DFT results

Compound & Symmetry & System & Method & Theoretical band gap E$_{g}$ [eV] & expt. \\
\hline
cubic Ag1 Al1 Cs2 F6 & Fm$\bar{3}$m & - & HLE16 & 6.82 & - \\
rhombohedral Cl6 In2 La1 Na1 & R3 & - & HSE06 & 4.70 & - \\
TiSnS3Se & Pm & - & PBEsol+DMFT & 0.00 & - \\
ScIr2NiB & P4/mmm & - & HSEsol & 0.00 & - \\
rhombohedral Ge1 Se1 Sn1 Te1 & R3m & +3% (0001) biaxial strain, out-of-plane dimension fixed & HSE06 & 0.89 & - \\
InGa3Te3Se & P3m1 & - & r2SCAN+rVV10 & 0.70 & - \\
β-silicon nitride & P6$_{3}$/m & - & PBEsol & 4.19 & Si3N4 (amorphous): band gap 5.0 eV (stoichiometric) \\
Ti3N4 & R-3m & - & HSE06 & 0.57 & Ti3N4 (phase not stated): optical gap 0.93 eV \\